Calculated properties

MnScAsO (space group P4/nmm, #129), (001) in-plane biaxial strain of -0.5% | PBEsol+SOC | net spin moment: 0.43 Bohr magnetons per atom
wolframite-type gallium tantalate | r2SCAN+D3(BJ) | theoretical min. direct gap: 4.292 eV
Ca5NbO6 (space group C2/m) | r2SCAN | heat of formation: -2.84 eV atom⁻¹
PdTe3Se2 (space group P2/m, #10) | r2SCAN | D_calc: 6.519 g/cm^3 | average nearest-neighbor distance: 2.662 Å | length of lattice vector a: 5.164 Å | lattice parameter b: 4.035 Å | lattice parameter c: 7.932 Å | angle β between the conventional lattice vectors a and c: 94.02 degrees